Simulation summary

| compound | case | functional | result |
|---|---|---|---|
| neutral Ta atom interacting with a neutral Pb atom in vacuum | lowest electronic state found, spin-unrestricted | scalar-relativistic r2SCAN | net number of unpaired spins (0.45 Å apart) 1; net number of unpaired spins (0.5 Å apart) 1; net number of unpaired spins (0.6 Å apart) 1; net number of unpaired spins (0.7 Å apart) 1; net number of unpaired spins (0.8 Å apart) 1; net number of unpaired spins (0.9 Å apart) 1 |
| neutral Lu atom interacting with a neutral Pb atom in vacuum | lowest electronic state found, spin-unrestricted | scalar-relativistic r2SCAN | net number of unpaired spins (1 Å apart) 1; net number of unpaired spins (1.1 Å apart) 1; net number of unpaired spins (1.2 Å apart) 1; net number of unpaired spins (1.3 Å apart) 1; net number of unpaired spins (1.4 Å apart) 1; net number of unpaired spins (1.5 Å apart) 1 |